| Crystal | Space group | Case | Functional | Remark | Result |
|---|---|---|---|---|---|
| GeSb2SeTe3 | R3m | sheet, 1 layer | r2SCAN+rVV10 | doubtful | CBM depth below vacuum 4.2 eV |
| Pt5 S2 Se8 | No. 164 | Bi at the Se position (Bi_Se) (site 2 of 4), 1/32 substitution | r2SCAN+D3(BJ)-ATM | doubtful: it relaxed to a cell whose proportions differ from the given one's by over 8% | DOS near E_F (about ±0.4 eV) 0.166 states/eV per atom |
| disilicon dinitride oxide | - | film, in (110) orientation,, thickness ≈ 9 Å | DFT (PBEsol) | - | a-axis lattice constant 4.867 Å; unit-cell parameter b 5.247 Å; mean nearest-neighbour distance 1.656 Å; geometric thickness (center to center of the outermost atoms) 7.836 Å |
| Pb2TiVO6 | P4/mmm | As substituting for O (site 1 of 5), 8.33% As | DFT-LDA | doubtful | DOS near E_F (about ±0.4 eV) 0.215 states/eV per atom; degree of spin polarisation around E_F 15.00 % |
| Al2PAs | Pmn21 | - | DFT (r2SCAN) | - | computed minimum direct band gap 2.049 eV |
| As2 Ge2 Te5 | No. 164 | Bi at the Te position (Bi_Te) (next to 6 Ge), 1/20 substitution | rev-vdW-DF2 | doubtful | c 16.62 Å |
| Ge2 S5 Sb2 | No. 164 | 2D form, 2L | HSE06@PBE | - | CBM depth below vacuum 4.7 eV |
| SnPtS2Se2 | C2/m | sheet, 3 layers | PBE+D3(BJ) | - | cleaving energy 0.4 J/m2 |